- amorphous HfO2 with 6.7 OH per nm², reaction SiH3(nBu) → SiH2(nBu)* + H* (with one of the surface's OH pulled off it and onto the Si in the product's settled form, so that the unit has no bond to the surface; SiH3(nBu) = butylsilane), 1.19 nm² cell: HSE06-D3(BJ)//r2SCAN+rVV10 (remark: r2SCAN+rVV10 missed its lab check on barriers; one patch of a glass that a learned potential made) activation energy E_a referenced to the adsorbed state 1.02 eV, ΔE‡ relative to the separated reactants -0.04 eV